Computed values

Q: What does PBE+U give for LiLaNi2F8 in I422?
A: The average volume per atom is 13.0 A^3/atom.

Q: What does PBE+D3(BJ) give for AlB₇N₈ in Pmm2?
A: The longest B bond length in the first coordination shell is 1.510 Å.